DFT results

formula, case, functional, remark, ferroelectric modulation of the two-interface mean electron barrier (P↑ minus P↓) [eV], energy per unit area for upward polarization relative to downward [J/m^2]
short-circuited Mo(110)/Pca2_1-Hf₀.₅Zr₀.₅O₂(001)/Mo(110) heterostructure, "8 cation planes thick, ordered alloy, bcc Mo strained to fit the film, abrupt single-domain model, polarization counted from cubic fluorite, with La in place of all the outermost cations and 1/2 O removed for each outermost cation at its top interface", LDA on r2SCAN+rVV10 geometries, not checked against measurements, -0.28, -0.50